{"compound": "Hf₄FeCoP₂", "space_group": "#6", "method": "r2SCAN", "free-carrier plasma frequency [eV]": 2.71, "root-mean-square Fermi velocity [×10⁵ m/s]": 3.19, "product of resistivity and mean free path [×10⁻¹⁶ Ω m²]": 22.8, "lowest Drude plasma frequency [eV]": 1.98, "ω_p,max [eV]": 3.38, "ρ × λ (best axis) [×10⁻¹⁶ Ω m²]": 15.5}
{"compound": "CaNi₂Al₃", "space_group": "#63", "method": "r2SCAN", "free-carrier plasma frequency [eV]": 3.92, "root-mean-square Fermi velocity [×10⁵ m/s]": 4.82, "product of resistivity and mean free path [×10⁻¹⁶ Ω m²]": 16.9, "lowest Drude plasma frequency [eV]": 3.61, "ω_p,max [eV]": 4.15, "ρ × λ (best axis) [×10⁻¹⁶ Ω m²]": 15.8}
{"compound": "CaNi₃Sn₂", "space_group": "#194", "method": "r2SCAN", "free-carrier plasma frequency [eV]": 4.62, "root-mean-square Fermi velocity [×10⁵ m/s]": 5.59, "product of resistivity and mean free path [×10⁻¹⁶ Ω m²]": 13.9, "lowest Drude plasma frequency [eV]": 1.93, "ω_p,max [eV]": 5.49, "ρ × λ (best axis) [×10⁻¹⁶ Ω m²]": 10.3}
{"compound": "ZnC", "space_group": "#164", "method": "r2SCAN+rVV10", "free-carrier plasma frequency [eV]": 5.94, "root-mean-square Fermi velocity [×10⁵ m/s]": 11.4, "product of resistivity and mean free path [×10⁻¹⁶ Ω m²]": 16.3, "lowest Drude plasma frequency [eV]": 1.49, "ω_p,max [eV]": 7.20, "ρ × λ (best axis) [×10⁻¹⁶ Ω m²]": 11.1}